DFT results

Q: What does r2SCAN ΔSCF give for a Zn atom (neighbours O at 1.98, 2.03, 2.07, 2.16 and 2.45 Å; nearest metal Ga at 2.91 Å; 2.51 Å from the defect) at interstitial H (charge +1; as a hydroxyl; nearest metals In at 2.5 Å, Zn at 2.5 Å, Zn at 2.7 Å, Zn at 2.7 Å and In at 2.7 Å) in amorphous InGaZnO4 (cooled at 270 K/ps) (remark: not checked against measurements; a learned potential made the glass; without the cell's charged background, about 0.2 eV higher per unit of positive charge)?
A: The XPS chemical shift ΔE_b of the Zn 2p level relative to its mean in the defect-free film is 0.78 eV.